Computed values

hybrid DFT (HSE06) run on N_O near the SiO₂/GaN polar-face interfaces, 1.3 Å into the amorphous SiO2 from interface 1, the Ga face, (0001), of GaN against SiO2, at a site bonded to 1 Ga + 1 Si (remark: one site in one model; includes a wider rearrangement of the stack; not converged with the cell's size; this method missed its lab check) finished: ε(+3/0) − E_VBM, GaN = 1.12 eV, thermodynamic transition level (+3/0), energy below the conduction band edge of GaN = 2.09 eV, +3/0 CTL referenced to the VBM of amorphous SiO₂ = 2.16 eV, trap depth below the conduction band of amorphous SiO₂, +3/0 transition = 5.31 eV